- amorphous HfO2 with 6.7 OH per nm², full inhibitor layer of tris(dimethylamino)(methyl)silane (bound by SiMe(NMe2)3 + H* → SiC5H15N2* + C2H7N), 1.19 nm² cell, 1.7 molecules per nm²: r2SCAN+rVV10 (remark: this method missed its lab check on layers' densities and losses; one patch of a glass that a learned potential made; this layer may not form) layer-averaged reaction energy per molecule -1.46 eV, ΔE_r of re-attaching the weakest-held molecule -1.45 eV
- step in which adsorbed Mo(CH2CHCHCH2)2 and adsorbed O react to give adsorbed Mo(CH2CHCHCH2)(CH2CHCCH2) and adsorbed OH on Mo(110): r2SCAN+rVV10//rev-vdW-DF2 (remark: the same calculation in rev-vdW-DF2 missed its lab check; the barrier may be far too high, as the path may not begin at the reactant's lowest pose) E_a relative to separately adsorbed reactants 1.81 eV
- cubic ScNi4Sn [F-43m], r2SCAN structure: r2SCAN + Boltzmann transport with a constant mean free path (remark: this method missed its lab check; the bands' parts of the mean Hall coefficient nearly cancel, so unequal scattering could change even its sign) ordinary R_H (295 K, B → 0) 0.571 ×10⁻¹⁰ m³/C
- 5-coordinated surface site of ScF3 (100), reaction Sc* + 3 F* + HCOOH(g) → Sc vacancy + ScF2(HCOO)(g) + HF(g) at a top Sc atom (originally bonded to 5 F), 1.62 nm² cell: rev-vdW-DF2//r2SCAN+rVV10 (remark: r2SCAN+rVV10 missed its lab check on which materials etch; the vacancy's form may be peculiar to r2SCAN+rVV10) overall reaction energy per atom removed 4.73 eV